DFT results

We ran HSE06+D3(BJ) on orthorhombic TaSe2 (space group #42) and found that its D(E) averaged from about 0.2 eV below to about 0.2 eV above EF is 0.622 states/eV per atom and its mean Fermi speed is 3.470 10⁵ m/s.
We ran PBEsol on Zr2CoNiSi2 (space group C2/m) (-0.75% uniaxial strain along [100]) and found that its D(E) averaged from about 0.2 eV below to about 0.2 eV above EF is 0.558 states/eV per atom, its E(ε) − E(0) is 0.689 meV atom⁻¹ and its σ (uniaxial, tension positive) is -2.190 GPa.